Computed values

[LAK with a full core hole on r2SCAN geometries] amorphous In-Ga-Zn-O (In:Ga:Zn = 5:1:6), O atom (neighbours Ga at 1.82 Å (which has 4 O), Zn at 1.97 Å (4 O), Zn at 2.02 Å (5 O), Zn at 2.03 Å (5 O)), 1 eV broadening applied, energies calibrated with the experimental ZnO peak, for defect-free quenched realization 7 after reorganising to a lower-energy structure (remark: such values missed their lab check; a learned potential made the glass): O K-edge absorption onset at a cross section of 0.25 Mb = 532.79 eV, O K-edge XAS centroid (528–548 eV) = 538.47 eV, O K-edge absorption peak energy (single peak) = 536.1 eV
[LAK with a full core hole on r2SCAN geometries] Ga-Zn-O in the amorphous phase (Ga:Zn at. ratio 1:5), O atom (neighbours Zn at 1.89 Å (which has 4 O), Zn at 1.97 Å (4 O), Zn at 2.01 Å (4 O), Zn at 2.06 Å (5 O)), defect-free, melt-quenched sample 1, broadened by 1 eV, energy scale aligned to the experimental peak of ZnO (remark: such values missed their lab check; a learned potential made the glass): O K-edge absorption onset at a cross section of 0.25 Mb = 531.93 eV, O K-edge XAS centroid (528–548 eV) = 538.56 eV, O K-edge NEXAFS peak position (1st of 3) = 533.7 eV, O K-edge photoabsorption peak location (no. 2 of 3) = 535.9 eV, O K-edge absorption peak energy (3rd of 3 peaks) = 546.3 eV
[r2SCAN with half a core hole] InGaZnO4 quenched into the amorphous state at 3 K ps⁻¹, O atom (of a hydroxyl; neighbours Zn at 2.01 Å (which has 4 O), Zn at 2.03 Å (4 O), In at 2.19 Å (6 O); H at 1.004 Å; 1.0 Å from the defect) at interstitial H (charge +1; as a hydroxyl; nearest metals Zn at 2.4 Å, Zn at 2.4 Å, In at 2.6 Å, Zn at 2.7 Å and In at 2.9 Å), broadened by 1 eV, energy scale aligned to the experimental peak of ZnO (remark: such values missed their lab check; a learned potential made the glass): O K-edge absorption onset at a cross section of 0.25 Mb = 534.16 eV, O K-edge XAS centroid (528–548 eV) = 540.22 eV, O K-edge absorption peak energy (single peak) = 540.1 eV
[LAK with a full core hole on r2SCAN geometries] In-Zn-O in the amorphous phase (In:Zn at. ratio 5:1), O atom (neighbours In at 2.11 Å (which has 6 O), Zn at 2.14 Å (5 O), In at 2.15 Å (5 O), In at 2.20 Å (6 O)), defect-free, melt-quenched sample 4, broadened by 1 eV, energy scale aligned to the experimental peak of ZnO (remark: such values missed their lab check; a learned potential made the glass): O K-edge absorption onset at a cross section of 0.25 Mb = 531.81 eV, O K-edge XAS centroid (528–548 eV) = 538.29 eV, O K-edge NEXAFS peak position (1st of 3) = 533.6 eV, O K-edge photoabsorption peak location (no. 2 of 3) = 537.7 eV, O K-edge absorption peak energy (3rd of 3 peaks) = 539.4 eV
[r2SCAN with a full core hole] In-Zn-O in the amorphous phase (In:Zn at. ratio 1:2), O atom (neighbours In at 2.04 Å (which has 5 O), Zn at 2.07 Å (5 O), In at 2.09 Å (6 O)), defect-free, melt-quenched sample 1, broadened by 1 eV, energy scale aligned to the experimental peak of ZnO (remark: such values missed their lab check; a learned potential made the glass): O K-edge absorption onset at a cross section of 0.25 Mb = 531.03 eV, O K-edge XAS centroid (528–548 eV) = 538.27 eV, O K-edge NEXAFS peak position (1st of 3) = 532.9 eV, O K-edge photoabsorption peak location (no. 2 of 3) = 535.0 eV, O K-edge absorption peak energy (3rd of 3 peaks) = 540.5 eV
[LAK with a full core hole on r2SCAN geometries] In-Ga-O in the amorphous phase (In:Ga at. ratio 1:2), O atom (neighbours Ga at 1.82 Å (which has 4 O), Ga at 1.84 Å (4 O), In at 2.52 Å (6 O)), defect-free, melt-quenched sample 7, broadened by 1 eV, energy scale aligned to the experimental peak of ZnO (remark: such values missed their lab check; a learned potential made the glass): O K-edge absorption onset at a cross section of 0.25 Mb = 532.11 eV, O K-edge XAS centroid (528–548 eV) = 538.11 eV, O K-edge NEXAFS peak position (1st of 2) = 533.8 eV, O K-edge photoabsorption peak location (no. 2 of 2) = 536.6 eV
[r2SCAN with a full core hole] amorphous In-Ga-Zn-O (In:Ga:Zn = 1:3:6), O atom (neighbours Ga at 1.94 Å (which has 5 O), Zn at 2.04 Å (4 O), Zn at 2.19 Å (4 O), Zn at 2.22 Å (5 O)), defect-free, melt-quenched sample 5, broadened by 1 eV, energy scale aligned to the experimental peak of ZnO (remark: such values missed their lab check; a learned potential made the glass): O K-edge absorption onset at a cross section of 0.25 Mb = 531.63 eV, O K-edge XAS centroid (528–548 eV) = 538.40 eV, O K-edge NEXAFS peak position (1st of 3) = 533.9 eV, O K-edge photoabsorption peak location (no. 2 of 3) = 537.3 eV, O K-edge absorption peak energy (3rd of 3 peaks) = 545.9 eV
[r2SCAN with half a core hole] amorphous In-Ga-Zn-O (In:Ga:Zn = 1:1:2), O atom (of a hydroxyl; neighbours Ga at 1.90 Å (which has 4 O), Zn at 2.07 Å (5 O); H at 0.978 Å; 0.98 Å from the defect) at interstitial H (charge +1; as a hydroxyl; nearest metals Ga at 2.4 Å, Zn at 2.6 Å, Zn at 2.8 Å, Ga at 2.8 Å and In at 3.0 Å), broadened by 1 eV, energy scale aligned to the experimental peak of ZnO (remark: such values missed their lab check; a learned potential made the glass): O K-edge absorption onset at a cross section of 0.25 Mb = 534.34 eV, O K-edge XAS centroid (528–548 eV) = 539.81 eV, O K-edge absorption peak energy (single peak) = 538.8 eV
[LAK with a full core hole on r2SCAN geometries] Ga-Zn-O in the amorphous phase (Ga:Zn at. ratio 1:2), O atom (of those within 4 Å) whose 1s level changes most at an O vacancy (charge 0) (remark: such values missed their lab check; a learned potential made the glass; some sites include a lasting rearrangement of the glass): mean O K-edge absorption onset over 28 sites (cross-section threshold 0.25 Mb, 1 eV broadening, calibrated to the measured ZnO peak) = 532.00 eV, lowest O K-edge XAS onset energy among 28 sites (at a cross section of 0.25 Mb, broadened by 1 eV, aligned to the experimental ZnO peak) = 531.07 eV, onset energy E_onset of the O K absorption edge at 0.25 Mb (largest of 28 site values, 1 eV broadening, calibrated against the measured ZnO peak) = 533.29 eV, 1σ spread in the O K-edge onset energy across 28 sites = 0.50 eV, O K-edge absorption onset averaged over the 6 sites bonded to 2 Ga and 1 Zn (0.25 Mb threshold, 1 eV broadening, calibrated to the measured ZnO peak) = 532.38 eV, O K-edge absorption onset averaged over the 5 sites bonded to 1 Ga and 2 Zn (0.25 Mb threshold, 1 eV broadening, calibrated to the measured ZnO peak) = 532.00 eV
[r2SCAN with half a core hole] amorphous In-Zn oxide (In:Zn = 1:5), O atom (neighbours Zn at 1.89 Å (which has 3 O), Zn at 1.95 Å (4 O), Zn at 2.10 Å (5 O), In at 2.19 Å (5 O)), defect-free, quenched sample 6, 1 eV broadening, energy scale calibrated to ZnO's measured peak (remark: such values missed their lab check; a learned potential made the glass): O K-edge absorption onset at a cross section of 0.25 Mb = 531.65 eV, O K-edge XAS centroid (528–548 eV) = 538.82 eV, O K-edge NEXAFS peak position (1st of 4) = 534.8 eV, O K-edge photoabsorption peak location (no. 2 of 4) = 537.1 eV, O K-edge absorption peak energy (3rd of 4 peaks) = 538.8 eV, O K-edge XAS peak position (4th of 4 peaks) = 541.0 eV
[r2SCAN with half a core hole] amorphous In-Ga-Zn-O (In:Ga:Zn = 2:3:1), O atom (neighbours Ga at 1.85 Å (which has 4 O), Ga at 1.88 Å (4 O), Ga at 2.00 Å (5 O)), defect-free, melt-quenched sample 6, broadened by 1 eV, energy scale aligned to the experimental peak of ZnO (remark: such values missed their lab check; a learned potential made the glass): O K-edge absorption onset at a cross section of 0.25 Mb = 532.82 eV, O K-edge XAS centroid (528–548 eV) = 539.08 eV, O K-edge absorption peak energy (single peak) = 538.2 eV
[LAK with a full core hole on r2SCAN geometries] amorphous In-Ga-Zn-O (In:Ga:Zn = 1:4:1), O atom (neighbours Ga at 1.91 Å (which has 5 O), In at 2.06 Å (5 O), In at 2.15 Å (5 O); 3.54 Å from the defect) at an O vacancy (charge 0; the missing O was bonded to 1 In, 2 Ga and 1 Zn; nearest metals Ga at 1.5 Å, Zn at 1.8 Å, In at 2.3 Å, Ga at 2.8 Å and Zn at 3.1 Å), broadened by 1 eV, energy scale aligned to the experimental peak of ZnO (remark: such values missed their lab check; a learned potential made the glass): O K-edge absorption onset at a cross section of 0.25 Mb = 531.35 eV, O K-edge XAS centroid (528–548 eV) = 538.97 eV, O K-edge NEXAFS peak position (1st of 2) = 532.7 eV, O K-edge photoabsorption peak location (no. 2 of 2) = 540.3 eV
[r2SCAN with a full core hole] amorphous In-Ga-Zn oxide (In:Ga:Zn = 4:1:1), O atom (neighbours Ga at 1.89 Å (which has 5 O), In at 2.27 Å (5 O), In at 2.28 Å (6 O), In at 2.34 Å (7 O)), defect-free, quenched sample 6, 1 eV broadening, energy scale calibrated to ZnO's measured peak (remark: such values missed their lab check; a learned potential made the glass): O K-edge absorption onset at a cross section of 0.25 Mb = 531.95 eV, O K-edge XAS centroid (528–548 eV) = 538.32 eV, O K-edge NEXAFS peak position (1st of 2) = 533.7 eV, O K-edge photoabsorption peak location (no. 2 of 2) = 537.6 eV
[LAK with a full core hole on r2SCAN geometries] In-Ga-O in the amorphous phase (In:Ga at. ratio 2:1), O atom (neighbours Ga at 1.90 Å (which has 4 O), In at 2.10 Å (5 O), In at 2.21 Å (5 O)), defect-free, melt-quenched sample 3, broadened by 1 eV, energy scale aligned to the experimental peak of ZnO (remark: such values missed their lab check; a learned potential made the glass): O K-edge absorption onset at a cross section of 0.25 Mb = 531.63 eV, O K-edge XAS centroid (528–548 eV) = 538.38 eV, O K-edge NEXAFS peak position (1st of 2) = 533.6 eV, O K-edge photoabsorption peak location (no. 2 of 2) = 538.5 eV
[r2SCAN with half a core hole] In-Ga-O in the amorphous phase (In:Ga at. ratio 3:1), mean spectrum of 8 random O atoms, defect-free, melt-quenched sample 5, broadened by 1 eV, energy scale aligned to the experimental peak of ZnO (remark: such values missed their lab check; a learned potential made the glass): O K-edge absorption onset at a cross section of 0.25 Mb = 531.69 eV, O K-edge XAS centroid (528–548 eV) = 538.57 eV, O K-edge NEXAFS peak position (1st of 2) = 534.0 eV, O K-edge photoabsorption peak location (no. 2 of 2) = 537.0 eV
[LAK with a full core hole on r2SCAN geometries] In-Zn-O in the amorphous phase (In:Zn at. ratio 1:1), O atom (neighbours In at 2.08 Å (which has 5 O), In at 2.12 Å (6 O), In at 2.12 Å (6 O)), defect-free, melt-quenched sample 5, broadened by 1 eV, energy scale aligned to the experimental peak of ZnO (remark: such values missed their lab check; a learned potential made the glass): O K-edge absorption onset at a cross section of 0.25 Mb = 531.16 eV, O K-edge XAS centroid (528–548 eV) = 537.76 eV, O K-edge NEXAFS peak position (1st of 2) = 533.2 eV, O K-edge photoabsorption peak location (no. 2 of 2) = 537.1 eV